Calculations on a neutral V vacancy in VPdS2 (P-6m2) (36-atom cell) with DFT-PBEsol yield a mean density of states in a window of roughly ±0.4 eV centred on E_F of 0.558 states/eV per atom.

With DFT-PBEsol, we obtain for HfRhSi (Pnma) a Debye temperature from elastic constants of 414.2 K.

Calculations on Mn substituting for Fe in Sc2Fe3Ir (R-3m) (1 in 12) with EV93 yield a mean density of states in a window of roughly ±0.4 eV centred on E_F of 0.757 states/eV per atom, a spin polarisation near the Fermi level of -5.33 %, a total spin magnetic moment of the cell of 21.74 μB and a max. atomic spin moment m_s of 2.152 μB.

Calculations on Fe2Co3PdPt (Cm) with PET-OMat-S (machine-learned potential) yield a polycrystalline shear wave velocity of 2.224 km/s and a Debye temperature from elastic constants of 318.9 K.

Calculations on Ce₂Ni₂Sn (Immm) with DFT-PBEsol yield an atomic volume of 19.5 Å3/atom.

Calculations on a (100)-oriented MgLaGa₂Al surface (I4̄m2) (film thickness 4.3 Å) with DFT-r2SCAN yield a mean NN distance of 2.694 Å, a height difference between the highest and lowest nuclei in the film of 3.442 Å and a smallest interatomic separation of 2.531 Å.

With DFT-HSE06, we obtain for Hf substituting for Ti in ZrTiCu (P4/nmm) (1 in 8) a substitutional energy of -0.01 eV.

Calculations on indium(III) antimonide with HSE06+SOC yield a calculated E_LUMO − E_HOMO of 0.153 eV.

With SG4, we obtain for ordered Al₀.₇₅In₀.₂₅O (Amm2) (remark: doubtful: the cell and its end members may not have kept one structure) a ΔE_mix vs. I4/mmm InO and I4/mmm AlO of -19.66 meV atom⁻¹.

Calculations on the (11-20) surface of Rb2KAt3 (P-3m1) (10.4 Å film) with DFT-PBEsol yield an E_vac − E_VBM of 5.14 eV.

Calculations on a (110)-oriented CaZr₄Zn₅ surface (P4/mmm) (film thickness 9.5 Å) with MS-B86bl yield a work function φ of 3.66 eV.

Calculations on the (001) surface of ScSe2 (C2/m) (15.7 Å film) with DFT-HSE06 yield a mean NN distance of 2.537 Å, a height difference between the highest and lowest nuclei in the film of 13.54 Å and a smallest interatomic separation of 2.362 Å.

Calculations on a (0001)-oriented RhPt₂Al₄ surface (R3̄m) (film thickness 13.7 Å) with DFT-HSE06 yield a mean density of states in a window of roughly ±0.2 eV centred on E_F of 0.107 states/eV per atom.

With BEEF-vdW, we obtain for a (101̄0)-oriented LaCuIn surface (P6̄2m) (film thickness 19.3 Å) a mean density of states in a window of roughly ±0.2 eV centred on E_F of 0.779 states/eV per atom.

Calculations on substitutional Ni on the Ti site (15-fold site) in hexagonal pentatitanium trisilicide (substitution level 1/20) with DFT-HSE06 yield a mean density of states in a window of roughly ±0.4 eV centred on E_F of 0.455 states/eV per atom.

Calculations on GaAlBAs2P (C2) with DFT-PBEsol (remark: doubtful: it relaxed to a cell whose proportions differ from the given one's by over 8%) yield a heat of formation of -0.14 eV atom⁻¹.

Calculations on In substituting for Sr (10-fold site) in Sr3V2O8 (R-3m) (16.7% In) with TASK (remark: doubtful) yield a total spin magnetic moment of the cell of 1 μB.

Calculations on Y₃Sc₃SiSe₃S₂ (P1) with N12 yield a mean density of states in a window of roughly ±0.4 eV centred on E_F of 0.447 states/eV per atom.

Calculations on a neutral In vacancy (next to 6 Pd) in PdIn (C2/m) (30-atom cell, In-rich) with MACE-MPA-0 (machine-learned potential) yield a formation energy of 1.28 eV.

Calculations on substitutional S on the As site in chalcopyrite cadmium silicon diarsenide (I4̄2d) (substitution level 1/16) with DFT-HSE06 (remark: doubtful: it includes the strain energy of another functional's geometry) yield a substitutional energy of 0.74 eV.

With PET-OMat-S (machine-learned potential), we obtain for substitutional Pd on the Rh site (14-fold site) in Ti₂FeRh₅B₂ (P4/mbm) (substitution level 1/20) a substitutional energy of 0.57 eV.

Calculations on HfZrAsP (R3m) with r2SCAN+rVV10 (remark: doubtful: it includes the strain energy of another functional's geometry) yield a heat of formation of -1.41 eV atom⁻¹.

Calculations on the (100) surface of V5Sn (Cmmm) (8.7 Å film) with DFT (LDA) yield a mean density of states in a window of roughly ±0.2 eV centred on E_F of 1.160 states/eV per atom.

With MS-B86bl, we obtain for a (100)-oriented InGa₂P₃ surface (C2/m) (film thickness 6.0 Å) (remark: doubtful: it includes the strain energy of another functional's geometry) a surface energy per unit area of 0.64 J/m2.

With vdW-DF3-opt2, we obtain for substitutional Al on the Ga site (site 3 of 3) in ordered In₀.₁₂₅Ga₀.₈₇₅Sb (Fmm2) (Al doping level: 7.14%) a calculated E_LUMO − E_HOMO of 0.024 eV.

With rVV10, we obtain for Ca2FeO3Br (P4/nmm) (remark: not the ground state) a heat of formation of -2.38 eV atom⁻¹.

With vdW-DF3-opt1, we obtain for a neutral C interstitial defect in PtPd₂Te₆ (P3̄m1) (36-atom cell, μ_i = μ_i(pure element)) (remark: doubtful: it includes the strain energy of another functional's geometry) a formation energy of 3.95 eV.

Calculations on a neutral Mn antisite on the Ge site in TiMnCoGe (F4̄3m) (32-atom cell, μ_i = μ_i(pure element)) with MACE-MPA-0 (machine-learned potential) yield a formation energy of 1.13 eV.

Calculations on S substituting for N (site 2 of 2) in Ti4AlN3 (P63/mmc) (16.7% S) with DFT-HSE06 (remark: doubtful) yield a total spin magnetic moment of the cell of 0.440 μB and a max. atomic spin moment m_s of 0.265 μB.

Calculations on Se substituting for S (4-fold site) in MgTi4S8 (R-3m) (12.5% Se) with r2SCAN-L yield a mean density of states in a window of roughly ±0.4 eV centred on E_F of 0.530 states/eV per atom.

Calculations on substitutional Mn on the Ti site in Sn₂TiO₄ (P4₂/mbc) (substitution level 1/4) with PBEsol+DMFT yield a largest lasting magnetic moment of any d shell in the paramagnetic regime of 2.945 μB and a maximum short-time (τ = 0) d-shell moment of 3.125 μB.

With r2SCAN+SOC, we obtain for Zr₂Pt₃Si₄ (Cmce) a mean density of states in a window of roughly ±0.4 eV centred on E_F of 0.326 states/eV per atom.